{"formula": "wurtzite AlN with 8.33% Gd on the cation sublattice", "case": "(0001) epitaxial film, biaxial strain of -1%, alloy modelled by one Al44Gd4N48 SQS, spatially uniform P reversal passing through hexagonal BN-like layers", "xc": "LDA", "remark": "the same calculation in r2SCAN+rVV10 missed its lab check; real films switch at far lower fields", "Ec,int from the path's maximum slope, forward direction [MV/cm]": 38.6, "backward-switching intrinsic Ec, from the steepest gradient of the energy–polarization path [MV/cm]": 38.5}
{"formula": "RhZn", "sg": "Pm-3m", "case": "averaged over orientations, single crystal with fully diffuse surfaces", "xc": "PBEsol + a Boltzmann size-effect model", "remark": "not checked against measurements; its bulk resistivity comes from a calculation that missed its lab check", "resistivity of a 5 nm wide square wire at 295 K [μΩ cm]": 19.2, "resistivity of a 10 nm wide square wire at 295 K [μΩ cm]": 12.1, "resistivity of a 20 nm wide square wire at 295 K [μΩ cm]": 8.50, "resistivity of a 50 nm wide square wire at 295 K [μΩ cm]": 6.34}
{"formula": "GaN", "case": "K atom occupying a Ga lattice site, overall spin moment 1 μB when the defect charge is -1, 0 μB when it is -2", "xc": "DD-r2SCAN + one-dimensional multiphonon theory with HSE06 coupling", "remark": "from an extrapolated curve; other routes probably dominate; such values missed their lab check badly, and real capture can be far faster", "hole capture cross-section σp at 300 K via direct multiphonon emission, defect charge q = -2 before capture [cm²]": 9.8e-20}
{"formula": "Co(CO)4(g) + 2 SiHCl3(g) + 2 H2(g) → CoSi2(s) + 4 CO(g) + 6 HCl(g)", "xc": "ωB97M-V with measured sublimation enthalpies and rev-vdW-DF2's formation energy of the solid", "remark": "this method missed its lab check", "ΔH(298 K) of reaction [eV]": 3.20}
{"formula": "Mo(NtBu)2(NMe2)2 adsorbed on β-Si3N4(0001) with 6.0 F and 6.0 NH per nm²", "case": "0.67 intact molecules per nm²", "xc": "r2SCAN+rVV10", "E_def(surface) [eV]": 0.01, "adsorbate preparation energy [eV]": 0.04, "interaction energy of the strained adsorbate and surface in the distortion/interaction analysis [eV]": -0.80, "change in nonlocal dispersion energy on adsorption [eV]": -0.65}
{"formula": "D022 Al3V", "case": "TiAl3 prototype, Pearson symbol tI8", "xc": "RPBE", "remark": "not checked against measurements", "ρ₀λ product along a (constant mean free path approximation) [×10⁻¹⁶ Ω m²]": 93.3, "resistivity–mean free path product for transport along c, constant-λ approximation [×10⁻¹⁶ Ω m²]": 55.6, "product of bulk resistivity and electron mean free path, averaged over current directions, with constant mean free path [×10⁻¹⁶ Ω m²]": 76.1}
{"formula": "the first intermediate in the aqueous cleavage of the Si-Si bond of SiF-Si at a corner of a ten-atom cage cut from silicon and capped with H, as on a (111) face (a cluster model of silicon) by F⁻", "case": "3 further explicit waters, etchant at 1 mol/L, associative path; at this point: adduct", "xc": "B3LYP-D4/C-PCM", "distance between the central Si and the leaving Si [angstrom]": 2.357}
{"formula": "aqueous cleavage of the Si-O bond of SiF2-O in the ring SiF2O(SiH2O)4 (a cluster model of SiO2) by F⁻", "case": "3 additional explicit water molecules, 1 M etchant, associative mechanism", "xc": "r2SCAN-D4/SMD//B3LYP-D4", "remark": "this method missed its lab check", "reactant-complex free energy at 25 °C, referenced to the free reactants [kJ mol⁻¹]": 19.9, "Gibbs free energy of the first intermediate (adduct) relative to the separated reactants at 25 °C [kJ mol⁻¹]": -16.8, "G(TS2) − ΣG(isolated reactants) for the Si–O bond-forming step at 25 °C [kJ mol⁻¹]": 2.8, "free energy of intermediate 2 (an adduct) with respect to the isolated reactants at 25 °C [kJ mol⁻¹]": -7.8, "TS3 Gibbs energy vs. free reactants (3 H transfers, 25 °C) [kJ mol⁻¹]": 18.7, "ΔG(separated reactants → adduct IM3) at 25 °C [kJ mol⁻¹]": 16.9}
{"formula": "hexagonal TaB2", "xc": "r2SCAN+SOC", "remark": "not checked against measurements; the phonons aren't converged", "ρ₀λ product along a (constant mean free path approximation) [×10⁻¹⁶ Ω m²]": 6.12, "resistivity–mean free path product for transport along c, constant-λ approximation [×10⁻¹⁶ Ω m²]": 5.62, "product of bulk resistivity and electron mean free path, averaged over current directions, with constant mean free path [×10⁻¹⁶ Ω m²]": 5.95}
{"formula": "atomic F adsorbed on fluorinated monoclinic HfO2(-111), with 18.3 F per nm²", "case": "coverage of 0.76 × 10¹⁴ cm⁻²", "xc": "RPBE-D3//r2SCAN+rVV10", "remark": "not checked against measurements; the surface is metastable, as it has a lower form; a bond of the surface opens", "Ead (negative values indicate attraction to the surface) [eV]": -2.37, "binding energy relative to ½ F2 (negative = more stable than ½ F2) [eV]": -1.39}
{"formula": "SiO2 on 4H-SiC(0001) and (000-1) (model 3)", "case": "Si atom (bonded to 4 C at 1.80 to 1.92 Å; 1.8 Å from the defect's centre; 1.3 Å into the 4H-SiC from the interface at the C face (000-1) of 4H-SiC) at a C dangling bond (backed by three Si) (charge -1; 0.7 Å into the 4H-SiC from the interface at the C face (000-1) of 4H-SiC) in a stack", "xc": "r2SCAN ΔSCF on HSE06 geometries", "remark": "atoms' shifts narrowly missed their lab check; one small model of the interface; the frozen core made Si's shifts 12% too large in test molecules", "Si 2p XPS peak shift toward higher binding energy relative to the mean line inside defect-free 4H-SiC [eV]": -0.80}
{"formula": "gas-phase dissociative ionization e⁻ + MoO2Cl(OMe) → MoOCl(OMe)⁺ + O + 2 e⁻", "xc": "r2SCAN-D4//ωB97X-D3(BJ)", "remark": "not checked against measurements", "minimum energy thermochemically required for the reaction at 0 K [eV]": 14.60}
{"formula": "α-cristobalite SiO2(101) with 4.9 single silanols per nm²", "case": "O atom (in C9H24HfN3O3; bonded to O and C; accepting 2 H bonds from O) of the adsorbed product of the step O-Hf(NEtMe)3* + O3 → O-Hf(NEtMe)2(NMeCHMe-OOOH)* (earlier: Hf(NEtMe)4 binds at O-H and loses NEtMe as HNEtMe), coverage 0.61 per nm²", "xc": "r2SCAN ΔSCF on r2SCAN+rVV10 geometries", "remark": "not checked against measurements; the product may have lower forms; less sure, as electrons probably drifted into a level that the hole pulls down", "O 1s CLS vs. O-bonded O in gas-phase O3 [eV]": -3.56, "final-state contribution ΔE_final to the O 1s BE shift from O bonded to a neighboring O in gaseous O3 [eV]": -2.62}
{"formula": "amorphous indium gallium zinc oxide with an atomic ratio of In:Ga:Zn = 4:2:3", "case": "O atom (bonded to 2 In and 1 Zn; to 3 In and 1 Zn without the defect; 1.51 Å from the defect) at interstitial H (charge +1; as a hydroxyl; nearest metals Zn at 2.2 Å, Zn at 2.6 Å, In at 2.6 Å, In at 2.7 Å and In at 2.8 Å)", "xc": "r²SCAN", "remark": "such values missed their lab check; a learned potential made the glass", "oxygen-17 quadrupolar coupling C_Q [MHz]": 4.07, "quadrupole asymmetry parameter η": 0.08}
{"formula": "wurtzite-structure AlN containing 16.7 at.% magnesium and 8.33 at.% tantalum relative to total cations", "case": "(0001) film, -3% biaxial strain, one Al36Mg8Ta4N48 SQS, single-domain", "xc": "r²SCAN", "remark": "not checked against measurements", "piezoelectric modulus e33 [C/m2]": 1.09, "piezoelectric modulus e31 [C/m2]": -0.70, "piezoelectric modulus e15 [C/m2]": -0.48, "piezoelectric stress constant e31,f of a clamped thin film [C/m2]": -1.05}
{"formula": "borophosphosilicate glass with three B and two P to 14 Si (modelled as Si28B6P4O75)", "case": "one Ar atom, at one cell's bottleneck, in a ring of 7 Si, 1 B, 3 P and 11 O atoms, centred 2.36 Å from the nearest atom of the undisturbed glass, closest contact Ar to O 2.69 Å", "xc": "r2SCAN+rVV10", "remark": "not checked against measurements; the glass is a bond-switching model", "energy barrier for permeation from the gas phase to the highest saddle point on the most favourable path through the glass [eV]": 0.71, "diffusion barrier (highest point on the lowest-barrier path through the glass, relative to the lowest-energy site) [eV]": 0.97, "ΔZPE (permeation barrier) [eV]": 0.02}